1. Ga2OCl4 (P-1): r2SCAN+rVV10 magnetic moment 0.00 μB/atom
2. Ga2GeAs2 (Imm2): r2SCAN+rVV10 bulk modulus 73 GPa
3. Pt2ZnH (I-4m2): DFT (r2SCAN) magnetic moment 0.00 μB/atom
4. Mo2O3F (P21): DFT (r2SCAN) magnetic moment 0.00 μB/atom
5. Mg2TeSe (P3m1): r2SCAN+rVV10 with independent particles and HSE06's gap, at long wavelengths long-wave birefringence by independent particles 0.029, long-wave refractive index by independent particles 2.20
6. CuAsS2 (Pnma), carriers: holes, per-atom: 0.1: DFT (r2SCAN) superconducting temperature with 0.1 holes per atom in r2SCAN 0.2 K, superconducting temperature by anisotropic theory with 0.1 holes per atom in r2SCAN 0.2 K, electron-phonon coupling λ with 0.1 holes per atom in r2SCAN 0.34, logarithmic mean energy of the phonons that couple with 0.1 holes per atom in r2SCAN 12.6 meV
7. TiZnAl6 (P4/mmm): DFT (r2SCAN) volume 15.7 Å³/atom
8. LiNbO3-type ZnTiO3: r2SCANh electronic permittivity 5.13, lowest optical vibration at Γ 130 cm⁻¹, highest vibration at Γ, with the longitudinal shift 810 cm⁻¹
9. Mg2SeS (R-3m): DFT (r2SCAN) volume 19.0 Å³/atom
10. Al3AsSe2S (Cm): r2SCAN+rVV10 volume 23.6 Å³/atom
11. GaO (Imm2): hybrid DFT (HSE06) calculated band gap 2.82 eV
12. Au2In4Bi (R-3m): DFT (r2SCAN) shear modulus 17 GPa, Young's modulus 48 GPa